DFT results

Crystal & Case & Theory & Remark & Log10 of the rate of crossing the barrier in s⁻¹ (from the gas at 1 Torr, per free site, 100 °C) & Log10 of the rate of crossing the barrier in s⁻¹ (from the gas at 1 Torr, per free site, 200 °C) & Log10 of the rate of crossing the barrier in s⁻¹ (from the gas at 1 Torr, per free site, 300 °C) & Log10 of the rate of crossing the barrier in s⁻¹ (from the gas at 1 Torr, per free site, 400 °C) & Log10 of the rate constant of crossing the barrier in s⁻¹ (from the adsorbed state, 100 °C) & Log10 of the rate constant of crossing the barrier in s⁻¹ (from the adsorbed state, 200 °C) \\
\hline
α-cristobalite SiO2(101) with 4.9 single silanols per nm² & reaction Zr-O-H* + GaMe3 → Zr-O-GaMe2* + CH4 (next cycle's ligand exchange; following O-H* + ZrCl4 → O-ZrCl3* + HCl and then O-ZrCl3* + H2O → O-ZrCl2(OH)* + HCl and then O-ZrCl2(OH)* + H2O → O-ZrCl(OH)2* + HCl and then O-ZrCl(OH)2* + H2O → O-Zr(OH)3* + HCl; the grafted Zr is bonded to one O and one OH of the surface), 1.63 nm² cell & transition-state theory on HSE06-D3(BJ)//r2SCAN+rVV10 & r2SCAN+rVV10 missed its lab check on barriers & 1.0 & 0.7 & 0.5 & 0.4 & 3.6 & 5.5 \\